With binary-encounter-Bethe (BEB) theory on Hartree-Fock orbitals with an ωB97M-V threshold, we obtain for gaseous In(O2CH)3 (name: tris(formato)indium) (remark: not checked against measurements) an electron-impact TICS at 100 eV of 16.6 Å², an electron-impact TICS at 200 eV of 14.7 Å², an electron-impact TICS at 500 eV of 9.38 Å² and an electron-impact TICS at 1000 eV of 5.90 Å².

Calculations on gaseous HNSi (name: iminosilylene) with binary-encounter-Bethe (BEB) theory on Hartree-Fock orbitals with an ωB97M-V threshold (remark: not checked against measurements) yield an electron-impact TICS at 100 eV of 5.57 Å², an electron-impact TICS at 200 eV of 4.22 Å², an electron-impact TICS at 500 eV of 2.39 Å² and an electron-impact TICS at 1000 eV of 1.43 Å².

With binary-encounter-Bethe (BEB) theory on Hartree-Fock orbitals with an ωB97M-V threshold, we obtain for gaseous SnH3(CF3) (name: trihydrido(trifluoromethyl)tin) (remark: not checked against measurements) an electron-impact TICS at 100 eV of 8.56 Å², an electron-impact TICS at 200 eV of 7.30 Å², an electron-impact TICS at 500 eV of 4.58 Å² and an electron-impact TICS at 1000 eV of 2.86 Å².

Calculations on gaseous GeCl2 (name: germanium dichloride) with binary-encounter-Bethe (BEB) theory on Hartree-Fock orbitals with an ωB97M-V threshold (remark: not checked against measurements) yield an electron-impact TICS at 100 eV of 9.04 Å², an electron-impact TICS at 200 eV of 6.83 Å², an electron-impact TICS at 500 eV of 3.85 Å² and an electron-impact TICS at 1000 eV of 2.29 Å².